DFT results

amorphous In-Zn oxide (In:Zn = 1:1), O atom (of a hydroxyl; neighbours In at 2.11 Å (which has 5 O), In at 2.28 Å (5 O), In at 2.36 Å (5 O); H at 1.009 Å; 1.01 Å from the defect) at an O vacancy holding two H (charge +2; as one H on metal and a hydroxyl; the missing O was bonded to 3 In; nearest metals In at 1.9 Å, In at 2.3 Å, In at 2.7 Å, Zn at 3.3 Å and Zn at 3.4 Å)
functional: LAK on r²SCAN geometries
remark: such values missed their lab check; a learned potential made the glass; includes a lasting rearrangement of the glass; the sign means little, as η is near 1
C_Q(¹⁷O): -3.97 MHz
η_Q: 0.98